DFT results

[r2SCAN+U+rVV10] V₂O₃(OH)₂ (space group C2/m): number of electrons in occupied 3d states per V atom = 2.9, barycentre of the filled part of the V 3d band referenced to the valence band edge E_v = -3.44 eV, number of electrons in occupied 2p states per O atom = 4.9, barycentre of the filled part of the O 2p band referenced to the valence band edge E_v = -3.85 eV, number of electrons in occupied 1s states per H atom = 0.3, barycentre of the filled part of the H 1s band referenced to the valence band edge E_v = -7.44 eV
[r2SCAN+rVV10] PdAu2Sb6 (space group P-31m): number of electrons in occupied 5p states per Sb atom = 3.3, occupied Sb 5p band center relative to the Fermi level = -3.42 eV
[DFT-r2SCAN] Ca2Ir2Al (space group Immm): number of electrons in occupied 5d states per Ir atom = 8.5, occupied Ir 5d band center relative to the Fermi level = -2.36 eV, number of electrons in occupied 3p states per Al atom = 2.3, occupied Al 3p band center relative to the Fermi level = -3.11 eV
[r2SCAN+rVV10] Sr₃CaBr₈ (space group R3̄m): number of electrons in occupied 4p states per Br atom = 5.8, barycentre of the filled part of the Br 4p band referenced to the valence band edge E_v = -1.26 eV
[DFT-r2SCAN] Ir₃PtCu₂B₃ (space group Amm2): number of electrons in occupied 2p states per B atom = 2.5, occupied B 2p band center relative to the Fermi level = -5.50 eV
[r2SCAN+rVV10] KIO2Cl2 (space group Cmcm): number of electrons in occupied 2p states per O atom = 4.9, barycentre of the filled part of the O 2p band referenced to the valence band edge E_v = -1.73 eV
[DFT-r2SCAN] SrLaPtAu (space group Amm2): number of electrons in occupied 5d states per Au atom = 9.7, occupied Au 5d band center relative to the Fermi level = -4.98 eV
[DFT-r2SCAN] Nb₂NiPt₉ (space group P4/mmm): number of electrons in occupied 4d states per Nb atom = 4.1, occupied Nb 4d band center relative to the Fermi level = -4.08 eV, number of electrons in occupied 3d states per Ni atom = 8.7, occupied Ni 3d band center relative to the Fermi level = -2.05 eV, number of electrons in occupied 5d states per Pt atom = 8.9, occupied Pt 5d band center relative to the Fermi level = -3.93 eV
[DFT-r2SCAN] Y₂TiPd₃Ga₄ (space group P4̄m2): number of electrons in occupied 4d states per Y atom = 1.9, occupied Y 4d band center relative to the Fermi level = -2.21 eV, number of electrons in occupied 3d states per Ti atom = 2.8, occupied Ti 3d band center relative to the Fermi level = -1.30 eV, number of electrons in occupied 4d states per Pd atom = 9.2, occupied Pd 4d band center relative to the Fermi level = -3.61 eV
[DFT-r2SCAN] ZnGe₁₂Si₁₆P₃ (space group P1): number of electrons in occupied 3p states per Si atom = 2.7, occupied Si 3p band center relative to the Fermi level = -4.69 eV, number of electrons in occupied 3p states per P atom = 3.6, occupied P 3p band center relative to the Fermi level = -5.11 eV
[DFT-r2SCAN] Y₄Co₂InGe₄ (space group C2/m): number of electrons in occupied 5p states per In atom = 2.1, occupied In 5p band center relative to the Fermi level = -2.78 eV, number of electrons in occupied 4s states per Ge atom = 1.3, occupied Ge 4s band center relative to the Fermi level = -8.98 eV, number of electrons in occupied 4p states per Ge atom = 3.1, occupied Ge 4p band center relative to the Fermi level = -2.93 eV
[r2SCAN+rVV10] C₁₅H₂₁N₂P (space group P1̄): number of electrons in occupied 2p states per C atom = 3.0, barycentre of the filled part of the C 2p band referenced to the valence band edge E_v = -5.12 eV, number of electrons in occupied 1s states per H atom = 0.6, barycentre of the filled part of the H 1s band referenced to the valence band edge E_v = -6.05 eV, number of electrons in occupied 3p states per P atom = 1.8, barycentre of the filled part of the P 3p band referenced to the valence band edge E_v = -5.64 eV
[r2SCAN+U] NaLa2NpO6 (space group P21/c): number of electrons in occupied 5d states per La atom = 1.1, barycentre of the filled part of the La 5d band referenced to the valence band edge E_v = -3.33 eV, number of electrons in occupied 4f states per La atom = 0.2, barycentre of the filled part of the La 4f band referenced to the valence band edge E_v = -2.57 eV, number of electrons in occupied 6d states per Np atom = 1.5, barycentre of the filled part of the Np 6d band referenced to the valence band edge E_v = -3.93 eV
[DFT-r2SCAN] SnRuSe (space group P2₁/c): number of electrons in occupied 4p states per Se atom = 4.2, occupied Se 4p band center relative to the Fermi level = -4.17 eV
[DFT-r2SCAN] Zr₈Si (space group I4/mmm): number of electrons in occupied 4d states per Zr atom = 3.1, occupied Zr 4d band center relative to the Fermi level = -1.42 eV, number of electrons in occupied 3p states per Si atom = 3.1, occupied Si 3p band center relative to the Fermi level = -2.95 eV
[DFT-r2SCAN] Y2Co14Ga3 (space group R3m): number of electrons in occupied 4d states per Y atom = 2.3, occupied Y 4d band center relative to the Fermi level = -2.71 eV, number of electrons in occupied 3d states per Co atom = 7.8, occupied Co 3d band center relative to the Fermi level = -2.80 eV, number of electrons in occupied 4s states per Ga atom = 1.3, occupied Ga 4s band center relative to the Fermi level = -7.50 eV